{"formula": "Pb1 Se1", "sg": "Fm-3m", "case": "keeping the PbS lattice", "xc": "PW91", "remark": "without LO-TO splitting", "highest optical phonon frequency at Γ [cm^-1]": 70, "experimental value": "unstrained Pb1 Se1 (NaCl type, Fm-3m): zone-centre TO phonon = 44 cm⁻¹ (77 K)"}
{"formula": "B2 ScCd", "sg": "Pm-3m", "xc": "optB88-vdW", "cell volume per atom [A^3/atom]": 22}